Simulation summary

PBEsol run on cubic RuMnNbTi(110) surface (space group F-43m), thickness t = 8.6 Å finished: DOS within ~0.2 eV of EF = 0.871 states/eV per atom
HSE06 run on cubic Pt2Er (space group Fd-3m) (remark: not the ground state) finished: DOS within ~0.4 eV of EF = 0.482 states/eV per atom, spin polarisation near the Fermi level = -0.84 %, largest on-site spin moment = 3.026 Bohr magnetons
PBEsol run on rhombohedral ruthenium metal (Ru) (space group R-3m), (11-20) face, thickness t = 4.0 Å finished: E_vac − EF = 4.49 eV; vs expt.: Ru (hcp, P63/mmc): work function 4.8 eV (polycrystal)
r2SCAN run on tetragonal plutonium oxyfluoride (PuOF) (space group P4/nmm), (100) face, thickness t = 7.8 Å finished: valence band maximum below the vacuum level = 2.03 eV
r2SCAN run on tetragonal BiLaBa(100) surface (space group I4/mmm), thickness t = 7.4 Å finished: DOS within ~0.2 eV of EF = 1.074 states/eV per atom
r2SCAN+SOC run on TaAuAl (space group P4/nmm), (001) surface, 8.7 Å film finished: DOS within ~0.2 eV of EF = 0.422 states/eV per atom
LDA run on Pt3B (space group P6322) finished: DOS within ~0.4 eV of EF = 0.405 states/eV per atom
MACE-MPA-0 (machine-learned potential) run on Cu3Au-type Pt3V, Hf(V), 1/8 substitution finished: substitution energy E_sub = -2.17 eV
r2SCAN run on rhombohedral W3IrZrHf (space group R3m) (remark: doubtful: the cell and its end members may not have kept one structure) finished: energy of mixing ΔE_mix (reference states: HfZrW4 and HfZrIr4, both in space group F-43m) = -11.30 meV per atom
LDA run on GeBiSbTe4 (space group P2) finished: theoretical E_gap (HOMO-LUMO) = 0.000 eV
r2SCAN run on orthorhombic Sn3Pd2RhYLa2(010) surface (space group Amm2), thickness t = 13.1 Å finished: E_vac − EF = 2.63 eV
HSE06 run on trigonal Ga3Ir2Sc3 (space group P31m) finished: DOS within ~0.4 eV of EF = 0.480 states/eV per atom
optB88-vdW run on tetragonal SnAg2CaS4(100) surface (space group I-42m), thickness t = 6.1 Å (remark: doubtful: it includes the strain energy of another functional's geometry) finished: surface formation energy = 0.78 J/m2
r2SCAN run on hexagonal GaBa (space group P6_3/mmc), neutral Ga(Ba), supercell size: 24 atoms finished: avg. 1NN radial relaxation around the defect (+ outward, − inward) = 0.033 angstrom, largest host-atom relaxation distance = 1.494 angstrom
HISS run on trigonal Zn5MgSe4Te2(10-10) surface (space group P31m), thickness t = 6.2 Å (remark: doubtful: it includes the strain energy of another functional's geometry) finished: surface formation energy = 0.33 J/m2
HSEsol run on Pt2Sn3 (space group P63/mmc) finished: DOS within ~0.4 eV of EF = 0.250 states/eV per atom
r2SCAN run on tetragonal AlGa2Zr (space group I-4m2) finished: V/N = 17.3 Å^3/atom
PBEsol run on C14 V2Ta(10-10) surface, thickness t = 13.1 Å finished: DOS within ~0.2 eV of EF = 1.039 states/eV per atom
r2SCAN+D3(BJ) run on CdHg4S2Se3 (space group Imm2), (100) surface, 8.5 Å film (remark: doubtful: it includes the strain energy of another functional's geometry) finished: surface formation energy = 0.34 J/m2
PBEsol run on L12 Pd3Fe, Pb(Fe), 1/8 substitution (remark: doubtful) finished: cell spin magnetic moment = 29.63 Bohr magnetons
BEEF-vdW run on orthorhombic Sn3FeSr (space group Fmm2) (remark: doubtful) finished: V/N = 26.3 Å^3/atom
OFR2 run on changchengite (BiIrS) finished: theoretical width of the largest electronic gap close to EF = 0.789 eV, theoretical E_gap (HOMO-LUMO) = 0.789 eV
r2SCAN run on orthorhombic SnZnCu2Se2Te2 (space group Fmm2) finished: unit cell dimension a = 8.317 angstrom, lattice constant b = 8.424 angstrom, lattice parameter c = 11.81 angstrom, theoretical density = 5.815 g cm⁻³, mean distance to the closest neighbouring atom = 2.498 angstrom, average distance between Se and its 4 nearest neighbours = 2.500 angstrom
HSE06 run on trigonal CoAgK2H6 (space group P-3m1) finished: unit cell dimension a = 5.668 angstrom, lattice parameter c = 5.120 angstrom, theoretical density = 2.926 g cm⁻³, mean distance to the closest neighbouring atom = 1.854 angstrom, minimum interatomic distance = 1.558 angstrom
HSE06 run on hexagonal Sn3Rh2IrSc3(10-10) surface (space group P-62m), thickness t = 6.4 Å finished: DOS within ~0.2 eV of EF = 0.557 states/eV per atom
HSE06 run on Ni2SeS3, neutral Se vacancy in a sheet, 36-atom cell finished: theoretical width of the largest electronic gap close to EF = 0.633 eV, theoretical E_gap (HOMO-LUMO) = 0.633 eV
r2SCAN run on rhombohedral Au2Pd(10-11) surface (space group R-3m), thickness t = 6.1 Å finished: DOS within ~0.2 eV of EF = 0.517 states/eV per atom
r2SCAN+rVV10 run on hexagonal NiRu2Mo3(11-20) surface (space group P-6m2), thickness t = 8.2 Å finished: E_vac − EF = 4.20 eV
PBEsol run on tetragonal K2TeBr4I2 (space group I4/m), neutral V(K), supercell size: 36 atoms finished: theoretical width of the largest electronic gap close to EF = 1.706 eV, theoretical E_gap (HOMO-LUMO) = 0.000 eV
r2SCAN run on tetragonal Cu3Pt2 (space group P4/mmm) finished: ΔEf = -0.13 eV atom⁻¹
HSE06 run on tetragonal AuRbC2(110) surface (space group P4/mmm), thickness t = 6.3 Å finished: surface formation energy = 0.12 J/m2
PBEsol run on orthorhombic CuNi(100) surface (space group Pnma), thickness t = 3.5 Å finished: total magnetic moment per atom = 0.28 μB/atom